{"formula": "the gas-phase dissociative ionization e⁻ + ScF → Sc + F⁺ + 2 e⁻", "xc": "CCSD(T)//ωB97X-D3(BJ)", "remark": "not checked against measurements", "thermochemical onset at 0 K [eV]": 23.60}
{"formula": "ionizing collision of an electron with a free AsOBr₃ molecule producing AsOBr₂ + Br⁺ + 2e", "xc": "ωB97M-V//ωB97X-D3(BJ)", "remark": "not checked against measurements", "thermochemical onset at 0 K [eV]": 13.80}
{"formula": "gas-phase dissociative ionization e⁻ + EtPO3H2 → CH3CH2PO2OH + H⁺ + 2 e⁻", "case": "parent molecule: ethylphosphonic acid", "xc": "CCSD(T)//ωB97X-D3(BJ)", "remark": "not checked against measurements", "thermochemical onset at 0 K [eV]": 18.52}
{"formula": "gas-phase dissociative ionization e⁻ + AlMeCl → AlMe⁺ + Cl + 2 e⁻", "xc": "PBE0-D3(BJ)//ωB97X-D3(BJ)", "remark": "not checked against measurements", "thermochemical onset at 0 K [eV]": 11.38}
{"formula": "the gas-phase dissociative electron attachment e⁻ + TMDSO → CH3SiHOSiH(CH3)2 + CH3⁻", "case": "parent molecule: 1,1,3,3-tetramethyldisiloxane", "xc": "ωB97M-V//ωB97X-D3(BJ)", "remark": "not checked against measurements", "thermochemical onset at 0 K [eV]": 3.99}
{"formula": "the gas-phase ion-pair formation e⁻ + AlMeI2 → AlMeI⁺ + I⁻ + e⁻", "xc": "PBE0-D3(BJ)//ωB97X-D3(BJ)", "remark": "not checked against measurements", "thermochemical onset at 0 K [eV]": 7.29}
{"formula": "the gas-phase dissociative electron attachment e⁻ + Ni(C2H4)(CO)2 → Ni(CO)2⁻ + C2H4", "xc": "PBE0-D3(BJ)//ωB97X-D3(BJ)", "remark": "not checked against measurements; the double hybrid and the other functionals disagree", "thermochemical onset at 0 K [eV]": 0.79}
{"formula": "the gas-phase dissociative electron attachment e⁻ + Si(allyl)Me3 → SiMe3 + allyl⁻", "xc": "r2SCAN-D4//ωB97X-D3(BJ)", "remark": "not checked against measurements", "thermochemical onset at 0 K [eV]": 2.55}
{"formula": "gas-phase dissociative ionization e⁻ + iPr-fmd → (CH3)2CHNCNCH(CH3)2⁺ + H + 2 e⁻", "case": "parent molecule: the neutral radical of the N,N'-diisopropylformamidinato ligand", "xc": "B2GP-PLYP-D3(BJ)//ωB97X-D3(BJ)", "remark": "not checked against measurements", "thermochemical onset at 0 K [eV]": 9.60}
{"formula": "electron-attachment-induced cleavage of vapor-phase TiCl(NH₂)₂ into neutral Ti(NH₂)₂ and the atomic chlorine anion", "xc": "PBE0-D3(BJ)//ωB97X-D3(BJ)", "remark": "not checked against measurements", "thermochemical onset at 0 K [eV]": 1.48}
{"formula": "the gas-phase ion-pair formation e⁻ + NSi2H6 → SiH3NSiH2⁺ + H⁻ + e⁻", "case": "parent molecule: disilylaminyl radical", "xc": "B2GP-PLYP-D3(BJ)//ωB97X-D3(BJ)", "remark": "not checked against measurements", "thermochemical onset at 0 K [eV]": 9.96}
{"formula": "CoI(CO)₂⁻ + CO channel of dissociative attachment to CoI(CO)₃ in the gas phase", "xc": "B2GP-PLYP-D3(BJ)//ωB97X-D3(BJ)", "remark": "not checked against measurements; a ground state's spin is unsure", "thermochemical onset at 0 K [eV]": -0.39}
{"formula": "the gas-phase dissociative ionization e⁻ + Si(SiH3)Cl3 → Si(SiH3)Cl2 + Cl⁺ + 2 e⁻", "xc": "CCSD(T)//ωB97X-D3(BJ)", "remark": "not checked against measurements", "thermochemical onset at 0 K [eV]": 17.51}
{"formula": "gas-phase dissociative ionization e⁻ + Ti(vinyl)(OMe)3 → Ti(OMe)3 + C2H3⁺ + 2 e⁻", "xc": "r2SCAN-D4//ωB97X-D3(BJ)", "remark": "not checked against measurements", "thermochemical onset at 0 K [eV]": 11.53}
{"formula": "the gas-phase ion-pair formation e⁻ + PdO(OH) → PdO⁺ + OH⁻ + e⁻", "xc": "r2SCAN-D4//ωB97X-D3(BJ)", "remark": "not checked against measurements", "thermochemical onset at 0 K [eV]": 10.28}
{"formula": "gas-phase dissociative electron attachment e⁻ + CrMe → Cr⁻ + CH3", "xc": "CCSD(T)//ωB97X-D3(BJ)", "remark": "not checked against measurements", "thermochemical onset at 0 K [eV]": 1.36}